Simulation summary

HSE06 on r²SCAN geometries run on amorphous InGaZnO4 of low density (5.53 g/cm³), Zn atom (bonded to 4 O; 3.82 Å from the defect) at an O vacancy holding two H (charge +2; as one H on metal and a hydroxyl; the missing O was bonded to 3 In and 1 Ga; nearest metals Ga at 1.9 Å, In at 2.3 Å, In at 2.4 Å, In at 2.6 Å and In at 3.5 Å) (remark: such values missed their lab check; a learned potential made the glass; includes a lasting rearrangement of the glass; the sign means little, as η is near 1) finished: ⁶⁷Zn quadrupolar coupling constant C_Q = -44.7 MHz
r²SCAN ΔSCF on r²SCAN+rVV10 geometries run on dehydrated amorphous SiO2 with strained, exposed Si sites and 1.4 free OH/nm², N atom (bonded to 2 C, and to Si of the surface) of intact adsorbed 1,2,4-triazole, adsorbate coverage of 0.69 per nm² (remark: not checked against measurements; one small patch, and a learned potential made the glass; the surface is metastable, as it has a lower form) finished: core-level N 1s binding-energy shift (relative to N bonded to 2 C in gaseous triazole) = 2.35 eV, initial-state part of the N 1s shift (relative to N bonded to 2 C in gaseous triazole) = 3.35 eV, final-state (screening) part of the N 1s shift (relative to N bonded to 2 C in gaseous triazole) = -1.00 eV
r²SCAN+rVV10 run on clean Ru(0001), reaction RuO4 → RuO3* + O* at a full inhibitor layer of acetic acid (bound by AcOH → C2H3O2* + ½ H2; 7.6 per nm²), less one molecule per cell,, 1.57 nm² surface unit cell finished: partial charge of the reacting O atom at the transition state from Bader analysis = -0.84 e
DD-PBE0 on HSE06 geometries run on c-silicon, Tl_Si defect, charge 0, spin 1/2, about C3v symmetry, nucleus: Si with 3 Si at 2.33 Å and 1 Tl at 2.64 Å, with the most spin (remark: probably depends on the cell's size; the isotropic part lacks core polarization) finished: Si-29 contact hyperfine constant = -27.3 MHz, ²⁹Si anisotropic hyperfine parameter b (with A∥ = a + 2b) = -21.3 MHz